DFT-PBEsol predicts that a substitutional Ba impurity at the La site (BaLa) in double perovskite MgLa$_2$GeO$_6$ (on 1 of 6 sublattice sites) has a substitution energy of 3.84 eV.